DFT results

BiKP2O7 [P21/c] by DFT-r2SCAN → electronic permittivity by r2SCAN 2.86
CaTlI3 [R3c] by DFT-r2SCAN → electronic permittivity by r2SCAN 4.05